Computed values

DFT-r2SCAN run on monoclinic hafnium oxide, carbon–lanthanum defect pair (C_O–La_Hf), O site, CN = 4 (Hf), d_avg = 2.20 Å, M = 1 μB (q = 0), 0 μB (q = -1) (remark: such values missed their lab check) finished: emission width at 0 K (electron capture at charge 0) = 0.50 eV